BAs [P63/mmc], +0.5% biaxial strain in the (0001) plane by r2SCAN+rVV10 → energy relative to the unstrained cell 1.265 meV/atom, mean in-plane stress, positive in tension 2.234 GPa
Ba₃SnTi₂O₉ [P4/mmm], under uniaxial strain of -0.8% in the [001] direction by PET-OMat-S (machine-learned potential) → energy relative to the unstrained cell 0.610 meV/atom, uniaxial stress, positive in tension -1.790 GPa
Sn₃S₂Se [P3̄m1], under uniaxial strain of +1% in the [112̄0] direction, other dimensions fixed by DFT (r2SCAN) → energy relative to the unstrained cell 0.736 meV/atom, uniaxial stress, positive in tension 0.961 GPa
Ge₅Si₃ [Cm], under uniaxial strain of +1.5% in the [100] direction by DFT (PBEsol) → energy relative to the unstrained cell 2.245 meV/atom, uniaxial stress, positive in tension 2.215 GPa
La₂Y₂Lu₂O₉ [P3m1], under uniaxial strain of +2.4% in the [0001] direction by MACE-MPA-0 (machine-learned potential) → energy relative to the unstrained cell 3.034 meV/atom, uniaxial stress, positive in tension 2.868 GPa
GeBi₂Te₄, free-standing 2D crystal, under an in-plane biaxial strain of +6% by DFT (PBE) → energy relative to the unstrained cell 43.98 meV/atom, mean in-plane stress, positive in tension 4.475 N/m
CdHfAs₂O₈ [I4̄m2], (001) biaxial strain, ε = -2.4% by DFT (PBEsol) (remark: doubtful) → energy relative to the unstrained cell 12.55 meV/atom
MgHfTa₂O₈ [C2], under uniaxial strain of +1% in the [001] direction by DFT (PBE) → energy relative to the unstrained cell 1.062 meV/atom, uniaxial stress, positive in tension 3.132 GPa
ZrMoS₄ [P6̄m2], under uniaxial strain of -0.8% in the [0001] direction by GFN1-xTB (tight binding) (remark: doubtful: it relaxed to a cell whose proportions differ from the given one's by over 8%) → energy relative to the unstrained cell 0.331 meV/atom, uniaxial stress, positive in tension -0.618 GPa
Cu₂CoAl [P3̄m1], under uniaxial strain of +1.5% in the [0001] direction, other dimensions fixed by EAM (force field) → energy relative to the unstrained cell 1.362 meV/atom, uniaxial stress, positive in tension 2.256 GPa
LaScB2O6 [R-3], +1.5% uniaxial strain along [11-20], other dimensions held by SCAN → energy relative to the unstrained cell 1.932 meV/atom, uniaxial stress, positive in tension 4.081 GPa
orthorhombic Ba2SiO4 [Pnma], -0.75% biaxial strain in the (010) plane by PET-OMAD-S (machine-learned potential) → energy relative to the unstrained cell 0.810 meV/atom, mean in-plane stress, positive in tension -1.124 GPa
h-boron nitride [P6₃/mmc], under uniaxial strain of -1.6% in the [112̄0] direction by rev-vdW-DF2 → energy relative to the unstrained cell 6.265 meV/atom, uniaxial stress, positive in tension -13.92 GPa
silver chromium disulfide [C2/m], (001) biaxial strain, ε = +1.2% by MACE-MPA-0 (machine-learned potential) (remark: doubtful) → energy relative to the unstrained cell 3.262 meV/atom, mean in-plane stress, positive in tension 1.478 GPa
Ti₃SiO₈ [C2/m], (001) biaxial strain, ε = -2% by GFN1-xTB (tight binding) → energy relative to the unstrained cell 7.611 meV/atom, mean in-plane stress, positive in tension -6.896 GPa
polar orthorhombic hafnia [Pca2₁], (010) biaxial strain, ε = +2.4% by WC → energy relative to the unstrained cell 15.11 meV/atom, mean in-plane stress, positive in tension 8.674 GPa
CaMgAsI [Pmm2], (001) biaxial strain, ε = +1% by DFT (PBEsol) → energy relative to the unstrained cell 0.598 meV/atom, mean in-plane stress, positive in tension 0.273 GPa
Pb₄SSe₂Te [C2/m], under uniaxial strain of -1% in the [010] direction by GFN1-xTB (tight binding) → energy relative to the unstrained cell 0.526 meV/atom, uniaxial stress, positive in tension -0.643 GPa
MgZnO₂ [P4̄m2], ε_biax = +1.5% in the (001) plane, all other strains zero by PET-OMat-S (machine-learned potential) → energy relative to the unstrained cell 4.375 meV/atom, mean in-plane stress, positive in tension 3.683 GPa
B1 scandium nitride, (111) biaxial strain, ε = +2% by DFT (PBE) → energy relative to the unstrained cell 12.61 meV/atom, mean in-plane stress, positive in tension 8.725 GPa
PdPbBi [I4mm], (001) biaxial strain, ε = +1.5% by DFT (r2SCAN) (remark: doubtful: it includes the strain energy of another functional's geometry) → energy relative to the unstrained cell 0.651 meV/atom
silver bismuth tetraiodide [Imma], [100]–[001] shear strain: +4.5% by PET-OMAD-S+D3(BJ) (machine-learned potential) → energy relative to the unstrained cell 2.002 meV/atom, shear stress 0.427 GPa
zirconium silicon sulfide [P4/nmm], (110) biaxial strain, ε = +1.6% by RPBE → energy relative to the unstrained cell 6.987 meV/atom, mean in-plane stress, positive in tension 3.815 GPa
La2O2Se [P-3m1], -2% biaxial strain in the (0001) plane by PET-OMat-S (machine-learned potential) → energy relative to the unstrained cell 8.796 meV/atom, mean in-plane stress, positive in tension -3.463 GPa
SnGe7Se5Te3 [Pm], +3% biaxial strain in the (001) plane by rev-vdW-DF2 → energy relative to the unstrained cell 11.58 meV/atom, mean in-plane stress, positive in tension 2.243 GPa
Zr₂GeSiS₂ [P4̄m2], (001) biaxial strain, ε = +0.8% by BLYP → energy relative to the unstrained cell 1.530 meV/atom, mean in-plane stress, positive in tension 1.710 GPa
Nb4AsP3 [C2], +1.5% shear strain between [001] and [010] by SevenNet-0 (machine-learned potential) → energy relative to the unstrained cell 0.680 meV/atom, shear stress 0.868 GPa
Au₃Pd₂Cu₂Al₂ [P3m1], under uniaxial strain of +1.5% in the [0001] direction by SevenNet-0 (machine-learned potential) → energy relative to the unstrained cell 0.870 meV/atom, uniaxial stress, positive in tension 1.203 GPa
Cd₂SSe [P4̄m2], (001) biaxial strain, ε = +1.5% by Stillinger-Weber (force field) → energy relative to the unstrained cell 3.763 meV/atom, mean in-plane stress, positive in tension 1.500 GPa
GaAl₃As₄ [Pm], [001]–[100] shear strain: +0.75% by GFN1-xTB (tight binding) → energy relative to the unstrained cell 0.088 meV/atom, shear stress 0.172 GPa
GaAlSb2 [R3m], +3.38% shear strain between [1-100] and [11-20] by DFT (PBE) → energy relative to the unstrained cell 3.410 meV/atom, shear stress 1.058 GPa
GaI₃O₉ [P6₃], (0001) biaxial strain, ε = +2.4% by DFT (PBE) → energy relative to the unstrained cell 2.881 meV/atom, mean in-plane stress, positive in tension 1.407 GPa